Computed values

orthorhombic Ag$_{3}$Cu$_{2}$NiSb$_{2}$ [Amm2]
functional: PET-OMat-S (machine-learned potential)
remark: doubtful: it relaxed to a cell whose proportions differ from the given one's by over 8%; without LO-TO splitting
maximum zone-center phonon frequency (no LO-TO splitting): 183 cm-1

orthorhombic ZrF$_{4}$ [Ccce], P = 6 GPa
functional: DFT (LDA)
calculated minimum direct band gap: 5.665 eV

cubic Li$_{3}$Cd [Fm$\bar{3}$m]
functional: DFT-PBE
density of states N(E) averaged over approximately E$_{F}$ ± 0.2 eV: 0.464 states/eV per atom
mean carrier speed at the Fermi energy: 7.659 10⁵ m/s

Nb3HfO8 [Immm]
functional: DFT-PBEsol
density of states N(E) averaged over approximately E$_{F}$ ± 0.4 eV: 0.305 states/eV per atom
total-energy difference E − E(ordered Cmmm): -39.16 meV per atom

tetragonal Bi$_{2}$O$_{2}$Se [I4/mmm], uniaxial strain ∥ [001]: +1.5%, transverse dimensions constant
functional: PET-OMat-S (machine-learned potential)
remark: without LO-TO splitting
maximum zone-center phonon frequency (no LO-TO splitting): 411 cm-1

rhombohedral AgPO$_{3}$ [R3m]
functional: GW (G0W0 from PBE)
calculated bandgap energy: 3.48 eV

orthorhombic Ga$_{2}$AlNP$_{2}$ [Imm2], P = 20 GPa
functional: DFT-PBE
maximum distance from P to its first-shell neighbors: 2.238 Å
volumetric strain: -13.90 %

orthorhombic FeCo$_{3}$ [Pmm2], biaxial ε$_{∥}$ = +0.5%, (001) plane
functional: DFT-PBEsol
mean atomic volume: 10.7 Å³/atom

TaV2C3 [P-6m2]
functional: SevenNet-l3i5 (machine-learned potential)
remark: without LO-TO splitting
maximum zone-center phonon frequency (no LO-TO splitting): 698 cm-1

orthorhombic Co$_{8}$SiGe$_{3}$ [Imm2]
functional: DFT-r2SCAN
calculated bandgap energy: 0.00 eV

tetragonal Pr$_{2}$AuO$_{4}$ [I4/mmm], at the lattice parameters of La$_{2}$AuO$_{4}$
functional: DFT-PBEsol
net magnetization: 0.55 μ_B/atom

trigonal Li$_{2}$ZrN$_{2}$ [P$\bar{3}$m1]
functional: DFT-PBEsol
B$_{0}$: 141 GPa

IrCoCuAl [F-43m]
functional: WC
density of states N(E) averaged over approximately E$_{F}$ ± 0.2 eV: 1.011 states/eV per atom
mean carrier speed at the Fermi energy: 2.711 10⁵ m/s
spin polarization near the Fermi level: -65.52 %
highest spin magnetic moment among all atomic sites: 0.958 Bohr magnetons

orthorhombic BaSrNbPbO$_{6}$ [Pmmm]
functional: MACE-MPA-0 (machine-learned potential)
E$_{f}$: -2.44 eV per atom

monoclinic GaAlO$_{3}$ [Cm]
functional: MACE-MPA-0 (machine-learned potential)
mean atomic volume: 10.3 Å³/atom

trigonal Ti$_{5}$SiC$_{6}$ [P31m]
functional: revTPSS
remark: doubtful: it includes the strain energy of another functional's geometry
E$_{f}$: -0.48 eV per atom

orthorhombic CdZnSSe [Pmc2$_{1}$], [010] axis strained uniaxially by +2.4%
functional: Stillinger-Weber (force field)
energy difference ΔE with respect to the unstrained lattice: 3.961 meV per atom
applied uniaxial stress (σ > 0 for tension): 2.236 GPa

tetragonal Tl$_{3}$BrI$_{2}$ [P4/mmm]
functional: DFT-PBE
remark: without LO-TO splitting
maximum zone-center phonon frequency (no LO-TO splitting): 88 cm-1

tetragonal Ba$_{3}$ZrTi$_{2}$O$_{9}$ [P4mm]
functional: rigid-ion Morse (force field)
remark: doubtful
mean atomic volume: 13.5 Å³/atom

monoclinic GeSiO$_{4}$ [Cc]
functional: PBE+U
mean atomic volume: 18.1 Å³/atom

trigonal PbZnS$_{2}$ [P3m1]
functional: DFT-PBEsol
mean atomic volume: 25.4 Å³/atom

monoclinic B$_{4}$P$_{2}$AsSb [Cm]
functional: DFT-r2SCAN
S-wave velocity of the polycrystalline material: 5.394 km/s
Debye temperature from elastic constants: 736.6 K

monoclinic Mg$_{2}$Zn$_{3}$O$_{5}$ [C2/m], shear strain of +3% between the [010] and [100] directions
functional: DFT-PBE
average nearest-neighbor distance ⟨d$_{NN}$⟩: 2.127 Å
shortest Zn–X distance (X in the first shell): 2.139 Å
maximum distance from Zn to its first-shell neighbors: 2.203 Å

orthorhombic HfNbTi$_{2}$O$_{8}$ [Pmmm], biaxial ε$_{∥}$ = +2%, (100) plane
functional: DFT-r2SCAN
highest spin magnetic moment among all atomic sites: 0.410 Bohr magnetons

monoclinic Sc$_{3}$GaN$_{4}$ [P2$_{1}$/m]
functional: DFT-r2SCAN
mean bond length between the Ga site and its 6 nearest neighbours: 2.188 Å

hexagonal MnBN$_{2}$ [P$\bar{6}$m2]
functional: DFT (LDA)
E$_{f}$: -0.40 eV per atom

tetragonal PbZrO$_{3}$ [P4mm], biaxial ε$_{∥}$ = +1%, (001) plane
functional: PET-MAD-S 1.6 (machine-learned potential)
wavenumber of the lowest-lying optical phonon at the Brillouin zone centre (negative if imaginary): -69.28 cm-1

Mn3Fe4Co [C2/m], -2% uniaxial strain along [100]
functional: MEAM (force field)
mean atomic volume: 11.7 Å³/atom

orthorhombic Ga$_{2}$AlAs$_{3}$ [Imm2], [010] axis strained uniaxially by +0.8%
functional: DFT-PBE
cell length a: 4.065 Å
lattice constant b: 12.28 Å
cell length c: 5.716 Å
density ρ: 4.552 g/cm³
average nearest-neighbor distance ⟨d$_{NN}$⟩: 2.487 Å
shortest Ga–X distance (X in the first shell): 2.490 Å

rhombohedral PbMg$_{3}$S$_{4}$ [R3m], P = 2 GPa
functional: DFT-PBE
remark: doubtful
harmonic mean of the directional hole effective masses: 2.109 m_e

hexagonal SbIn$_{2}$Bi$_{3}$ [P$\bar{6}$m2], biaxial ε$_{∥}$ = +1.5%, (10$\bar{1}$0) plane
functional: DFT-PBE
cell length c: 12.23 Å
density ρ: 8.305 g/cm³
average nearest-neighbor distance ⟨d$_{NN}$⟩: 3.173 Å
shortest Sb–X distance (X in the first shell): 3.191 Å
maximum distance from Sb to its first-shell neighbors: 3.219 Å
perpendicular strain ε$_{⊥}$ along the (10$\bar{1}$0) normal: -2.313 %

orthorhombic SiO$_{2}$ [Pna2$_{1}$], [001] axis strained uniaxially by +0.8%
functional: DFT-PBEsol
wavenumber of the lowest-lying optical phonon at the Brillouin zone centre (negative if imaginary): 90.71 cm-1